Simulation summary

compound & space group & system & theory & remark & result & measured \\
\hline
trigonal Hf3V2Se9Te & P3m1, #156 & - & r²SCAN & doubtful: it includes the strain energy of another functional's geometry & energy of formation -1.20 eV per atom & - \\
monoclinic sodium bismuth zirconium oxide NaBiZr2O6 & C2/m, #12 & - & mBJ & doubtful & mean electron mass 2.30 electron masses & - \\
cubic vanadium platinum nitride V3PtN & Pm-3m, #221 & - & GGA-PBEsol & without LO-TO splitting & top optical phonon 727 cm⁻¹ & - \\
monoclinic Cu4In3Bi intermetallic & Cm, #8 & - & HSE & - & calculated band gap 0.00 eV & - \\
orthorhombic vanadium iron nitride V3FeN & Cmcm, #63 & - & BEEF-vdW & - & density of states within about 0.2 eV of the Fermi level 1.039 states/eV per atom & - \\
hexagonal Mg2PtAl intermetallic & P63/mmc, #194 & - & PET-OMat-S (machine-learned potential) & - & elastic constant C44 49.34 GPa; Poisson's ratio (Hill average) 0.261; longitudinal speed of sound in a polycrystal 5.028 km/s; transverse speed of sound in a polycrystal 2.858 km/s; elastic Debye temperature 361.2 K & - \\
tetragonal O & P42/mnm, #136 & at 2 gigapascals & HSE06+D3 & - & onset of strong absorption (10 per μm) 8.054 eV; reflectance at 589 nm 2.609 %; refractive index at 589 nm 1.385; extinction coefficient at 589 nm 0.000; refractive index at 193 nm 1.518; extinction coefficient at 193 nm 0.000 & O2 (solid) at ambient pressure: refractive index = 1.25 (4 K) \\
Mg2Si & Fm-3m & +2.4% uniaxial strain along [111] & optB88-vdW & - & lowest optical phonon at the zone centre (negative if imaginary) 246.1 cm⁻¹ & - \\